The neutral Si vacancy in ordered Ge0.75Si0.25 (space group P-6m2, #187) (supercell size: 32 atoms, chemical potential limit: Si-rich) was studied in vdW-DF-cx (remark: doubtful: it includes the strain energy of another functional's geometry), where its formation energy E_f equals 1.99 eV.
Within PBEsol, the (11-20) surface of TiCu (space group P-6m2) (6.6 Å film) is found to have an average nearest-neighbor distance of 2.535 Å, a geometric slab thickness excluding atomic radii of 5.340 Å and a minimum nearest-neighbour distance of 2.507 Å.
WTe2 (space group Pmn21) was studied in LDA, where its average DOS within approximately ±0.4 eV of the Fermi level equals 0.275 states/eV per atom.
SnSi2Ge3 (space group P1, #1) was studied in HSE06, where its calculated electronic band gap equals 0.74 eV.